Simulation summary

hybrid DFT (HSE06) gives the (11-20) face of BeZn4S5 (R3m, No. 160) (7.4 Å thick film) an average nearest-neighbor distance of 2.216 Å, a slab thickness d between the centres of the outermost atoms of 6.075 Å and a shortest interatomic distance of 2.017 Å.